Computed values

Formula & Symmetry & Functional & Result \\
\hline
Y4Zn3Ga & R-3m & SevenNet-0 (machine-learned potential) & G$_{VRH}$ 19.84 GPa; E$_{VRH}$ 53.83 GPa; elastic stiffness constant C$_{11}$ 89.47 GPa; elastic stiffness constant C$_{12}$ 49.69 GPa; elastic stiffness constant C$_{13}$ 48.60 GPa; elastic stiffness constant C$_{33}$ 89.90 GPa \\
Ba3LaO4 & C2/m & SevenNet-0 (machine-learned potential) & G$_{VRH}$ 27.68 GPa; E$_{VRH}$ 72.85 GPa; Voigt-Reuss-Hill Poisson ratio ν$_{VRH}$ 0.316; aggregate compressional wave velocity V$_P$ 4.107 km s⁻¹; v$_t$ (polycrystal) 2.130 km s⁻¹; θ$_D$ from elastic constants 257.6 K \\
Cd2 Po1 Se1 & I-42d & PBEsol & G$_{VRH}$ 12.70 GPa; E$_{VRH}$ 34.70 GPa; elastic stiffness constant C$_{11}$ 53.67 GPa; elastic stiffness constant C$_{12}$ 37.91 GPa; elastic stiffness constant C$_{13}$ 38.10 GPa; elastic stiffness constant C$_{33}$ 52.79 GPa \\
Au1 Ca1 Ge1 Y1 & F-43m & PET-OMAD-S (machine-learned potential) & G$_{VRH}$ 35.34 GPa; E$_{VRH}$ 90.39 GPa; elastic stiffness constant C$_{11}$ 114.2 GPa; elastic stiffness constant C$_{12}$ 45.10 GPa; elastic stiffness constant C$_{44}$ 35.89 GPa; Voigt-Reuss-Hill Poisson ratio ν$_{VRH}$ 0.279 \\
Mg5 S1 Se4 & I-4 & r2SCAN & G$_{VRH}$ 18.25 GPa; E$_{VRH}$ 48.98 GPa; elastic stiffness constant C$_{11}$ 71.36 GPa; elastic stiffness constant C$_{12}$ 38.87 GPa; elastic stiffness constant C$_{13}$ 44.99 GPa; elastic stiffness constant C$_{33}$ 65.19 GPa \\
As1 S1 Zr1 & Immm & PET-MAD-S 1.6 (machine-learned potential) & G$_{VRH}$ 55.49 GPa; E$_{VRH}$ 139.4 GPa; Voigt-Reuss-Hill Poisson ratio ν$_{VRH}$ 0.256; aggregate compressional wave velocity V$_P$ 5.486 km s⁻¹; v$_t$ (polycrystal) 3.142 km s⁻¹; θ$_D$ from elastic constants 386.0 K \\
As1 Sc5 Se5 & C2/m & MACE-MPA-0 (machine-learned potential) & G$_{VRH}$ 45.53 GPa; E$_{VRH}$ 109.9 GPa; Voigt-Reuss-Hill Poisson ratio ν$_{VRH}$ 0.207; aggregate compressional wave velocity V$_P$ 5.091 km s⁻¹; v$_t$ (polycrystal) 3.095 km s⁻¹; θ$_D$ from elastic constants 363.0 K \\
Mn2Ag2AlS6 & C2/m & MACE-MPA-0 (machine-learned potential) & G$_{VRH}$ 16.52 GPa; E$_{VRH}$ 44.18 GPa; Voigt-Reuss-Hill Poisson ratio ν$_{VRH}$ 0.338; aggregate compressional wave velocity V$_P$ 4.148 km s⁻¹; v$_t$ (polycrystal) 2.055 km s⁻¹; θ$_D$ from elastic constants 248.8 K \\
Mn2CoNi & C2/m & MACE-MPA-0 (machine-learned potential) & G$_{VRH}$ 72.75 GPa; E$_{VRH}$ 158.0 GPa; highest phonon frequency at q = 0 for the cell used in the calculation 249.7 cm-1; Voigt-Reuss-Hill Poisson ratio ν$_{VRH}$ 0.086; aggregate compressional wave velocity V$_P$ 4.433 km s⁻¹; v$_t$ (polycrystal) 2.984 km s⁻¹ \\
Ag3 Br4 Cl1 & Cm & PET-OMat-S (machine-learned potential) & G$_{VRH}$ 5.75 GPa; E$_{VRH}$ 14.74 GPa; highest phonon frequency at q = 0 for the cell used in the calculation 215.9 cm-1; enthalpy of mixing ΔH$_{mix}$ from the C2/m end members Ag$_3$Cl$_5$ and Ag$_3$Br$_5$ 1.400 meV per atom; Voigt-Reuss-Hill Poisson ratio ν$_{VRH}$ 0.281; aggregate compressional wave velocity V$_P$ 2.010 km s⁻¹ \\
Mn12Ge2SnSi & Fm-3 & SevenNet-0 (machine-learned potential) & G$_{VRH}$ 46.97 GPa; E$_{VRH}$ 129.4 GPa; highest phonon frequency at q = 0 for the cell used in the calculation 321.7 cm-1; enthalpy of mixing ΔH$_{mix}$ from the Pm-3 end members Mn$_6$GeSi and Mn$_6$GeSn -22.69 meV per atom; Voigt-Reuss-Hill Poisson ratio ν$_{VRH}$ 0.377; aggregate compressional wave velocity V$_P$ 5.376 km s⁻¹ \\
Cd1 In3 Ir2 Sr4 & Cm & MACE-MPA-0 (machine-learned potential) & G$_{VRH}$ 15.04 GPa; E$_{VRH}$ 39.63 GPa; highest phonon frequency at q = 0 for the cell used in the calculation 142.4 cm-1; enthalpy of mixing ΔH$_{mix}$ from the C2/m end members Sr$_2$IrCd$_2$ and Sr$_2$IrIn$_2$ 9.914 meV per atom; Voigt-Reuss-Hill Poisson ratio ν$_{VRH}$ 0.318; aggregate compressional wave velocity V$_P$ 2.891 km s⁻¹ \\